Formula  Symmetry  Theory  Calculated E_gap [eV]
AgRhIrO6  P-31c  HSE06  0.00
Li4MnTaO6  C2  HSE06  2.63
Na2Pd3S4  Fddd, no. 70  r²SCAN  0.80
Cs2BiTe3  Cmcm  r²SCAN+rVV10  0.00
K3OsO4(OH)2  P2_1/m, no. 11  HSE06  2.12
Na3LaAc2Te6  C2/m, no. 12  HSE06  2.16
Ba2BiV3O11  P2_1/c, no. 14  HSE06  4.38
C16H14INO  P2_1, no. 4  HSE06  4.15